DFT results

[revTPSS] WSiC2 in P6_3mc, #186: density of states within about 0.2 eV of the Fermi level = 0.471 states/eV per atom
[r2SCAN+rVV10] CrMoN2 in P3m1, #156, constrained to the WMoN2 lattice: density of states within about 0.2 eV of the Fermi level = 0.279 states/eV per atom, spin polarisation near the Fermi level = 17.84 %, largest spin moment on one atom = 2.300 μB
[r2SCAN+rVV10] cubic Pt3Al, biaxially strained by +1.6% in the (001) plane, cell otherwise fixed: density of states within about 0.2 eV of the Fermi level = 0.683 states/eV per atom, mean Fermi velocity = 3.868 10⁵ m/s
[RPBE] CuCdS2 in P-4m2, at 2 GPa: density of states within about 0.2 eV of the Fermi level = 0.825 states/eV per atom, mean Fermi velocity = 2.800 10⁵ m/s
[DFT-PBEsol] PdNiGe2 in Pmn2_1, #31: density of states within about 0.2 eV of the Fermi level = 0.274 states/eV per atom
[rSCAN] TiMoS4 in P-6m2, #187, -0.5% uniaxial strain parallel to [1-100] (remark: doubtful): density of states within about 0.2 eV of the Fermi level = 0.136 states/eV per atom
[DFT-PBE] WTiO4 in Cmmm, #65, ε = +2.4% along [010], all other strain components zero: density of states within about 0.2 eV of the Fermi level = 0.642 states/eV per atom, energy relative to the unstrained cell = 8.038 meV/atom, uniaxial stress, positive in tension = 9.201 GPa
[DFT (LDA)] GaSn3 in Fm-3m: density of states within about 0.2 eV of the Fermi level = 0.628 states/eV per atom
[DFT-PBE] ZrNbCN in R3m, #160, ε_biax = -1% in the (0001) plane: density of states within about 0.2 eV of the Fermi level = 0.334 states/eV per atom, mean Fermi velocity = 6.629 10⁵ m/s, energy relative to the unstrained cell = 4.021 meV/atom, mean in-plane stress, positive in tension = -5.434 GPa
[PW91] PbVS3 in P6_3/mmc, #194: density of states within about 0.2 eV of the Fermi level = 0.690 states/eV per atom
[revPBE] austenite (iron) (remark: not the ground state): density of states within about 0.2 eV of the Fermi level = 1.426 states/eV per atom, mean Fermi velocity = 3.822 10⁵ m/s, spin polarisation near the Fermi level = 15.36 %, largest spin moment on one atom = 1.046 μB; vs observed: ordered moment 0.7 μB (γ (fcc), for Fe, approximate, metastable γ-Fe at low temperature)
[DFT-PBE] CsCl-type CuZr, ε_biax = -1.5% in the (111) plane: density of states within about 0.2 eV of the Fermi level = 1.400 states/eV per atom, mean Fermi velocity = 2.882 10⁵ m/s, energy relative to the unstrained cell = 4.788 meV/atom, mean in-plane stress, positive in tension = -2.754 GPa
[DFT-PBE] In2PN in R3m, #160: density of states within about 0.2 eV of the Fermi level = 0.123 states/eV per atom
[DFT (r2SCAN)] Zr2SiGe in Pmn2_1, #31: density of states within about 0.2 eV of the Fermi level = 0.219 states/eV per atom
[DFT-PBEsol] Fe3Co4Pt in Cmmm, #65, -2.4% uniaxial strain parallel to [001]: density of states within about 0.2 eV of the Fermi level = 0.673 states/eV per atom, spin polarisation near the Fermi level = -39.06 %, largest spin moment on one atom = 2.725 μB, energy relative to the unstrained cell = 2.116 meV/atom, uniaxial stress, positive in tension = -1.966 GPa
[rev-vdW-DF2] Pt3TeSSe4 in Cm, #8, under an applied pressure of 2 GPa: density of states within about 0.2 eV of the Fermi level = 0.242 states/eV per atom
[rev-vdW-DF2] MoReSe4 in P-6m2: density of states within about 0.2 eV of the Fermi level = 0.631 states/eV per atom, spin polarisation near the Fermi level = 19.28 %, largest spin moment on one atom = 0.414 μB
[DFT-PBE] W2Mo3 in R-3m, #166, under an applied pressure of 2.5 GPa: density of states within about 0.2 eV of the Fermi level = 0.766 states/eV per atom
[rVV10] SbOBr3 in C2/m: density of states within about 0.2 eV of the Fermi level = 0.246 states/eV per atom
[DFT-PBEsol] Nb4VC5 in R-3m, #166, biaxially strained by +2% in the (11-20) plane, cell otherwise fixed: density of states within about 0.2 eV of the Fermi level = 0.442 states/eV per atom, energy relative to the unstrained cell = 19.16 meV/atom, mean in-plane stress, positive in tension = 13.84 GPa
[DFT (LDA)] NbWSTe3 in P3m1: density of states within about 0.2 eV of the Fermi level = 0.695 states/eV per atom
[PBE+D3(BJ)] NbAsBr in P3m1: density of states within about 0.2 eV of the Fermi level = 0.710 states/eV per atom
[DFT-PBEsol] In2Sb2AlP5 in Cm: density of states within about 0.2 eV of the Fermi level = 0.137 states/eV per atom
[DFT-PBEsol] MAX-phase Ti2CGe, +2% uniaxial strain parallel to [0001] (remark: doubtful): density of states within about 0.2 eV of the Fermi level = 0.390 states/eV per atom